Calculated properties

Calculations on the etch step (*O)2SiF2 + F(g) → (*O)SiF3 + *O• (F• breaking the Si-O back bond, from the Si side; once the site has reacted with 1 HF) on low-cristobalite SiO2(101) with 4.9 F per nm² (surface unit cell of 1.63 nm²) with transition-state theory on HSE06-D3(BJ)//r2SCAN+rVV10 (remark: this method missed its lab check on barriers; a barrierless path may exist; a structure isn't fully relaxed; semilocal DFT tends to lower or remove radicals' barriers) yield a log10 of the rate of crossing the barrier in s⁻¹ (from the gas at 1 Torr, per free site, 25 °C) of 3.8, a log10 of the rate of crossing the barrier in s⁻¹ (from the gas at 1 Torr, per free site, 250 °C) of 3.9 and a log10 of the rate of crossing the barrier in s⁻¹ (from the gas at 1 Torr, per free site, 600 °C) of 4.0.

Calculations on the etch step F2(g) → F (on a further Si) + F (on the site's neighbour Ge and a further Ge), with the surface's Ge-Ge parted (the first reaction of F2 near the Si-Ge back bond of (*Ge)2(*GeF)SiF) on Si0.5Ge0.5(100)-(2×1), with one F on each dimer atom (at a site with one Si that starts bonded to F at 1.59, Ge at 2.38, Ge at 2.39 and Ge at 2.46 Å, 1.22 nm² cell) with transition-state theory on rev-vdW-DF2//r2SCAN+rVV10 (remark: r2SCAN+rVV10 missed its lab check on barriers; another bond may react more easily; one random arrangement of the alloy) yield a log10 of the rate of crossing the barrier in s⁻¹ (from the gas at 1 Torr, per free site, 25 °C) of 4.7, a log10 of the rate of crossing the barrier in s⁻¹ (from the gas at 1 Torr, per free site, 250 °C) of 3.9 and a log10 of the rate of crossing the barrier in s⁻¹ (from the gas at 1 Torr, per free site, 600 °C) of 3.7.

Calculations on an O atom (bonded to N and Hf of the surface) of adsorbed atomic O on aminated m-HfO2(001) (3.8 μ-NH2 nm⁻², 3.8 μ-OH nm⁻²) (coverage 0.95 × 10¹⁴ cm⁻²) with PBEsol ΔSCF on r2SCAN+rVV10 geometries (remark: its lab check passed, but had no case like this; the surface is metastable, as it has a lower form; at best metastable, as a reacted form is lower; a bond of the surface opens) yield a core-level O 1s binding energy (from the vacuum level of the adsorbate-free surface, calibrated to one measured line) of 535.83 eV and a core-level O 1s binding-energy shift (relative to the substrate's own line) of 1.02 eV.

With r2SCAN on PBEsol geometries, we obtain for niobium replacing platinum at the 60-degree (1/2)⟨110⟩ dislocation in Pt (#225) (1/2⟨110⟩(111) slip system, dislocation line along ⟨110⟩, one defect every 8.3 Å along the dislocation) (remark: this method missed its lab check in other metals) a binding energy to the dislocation (positive if they attract) of 0.08 eV.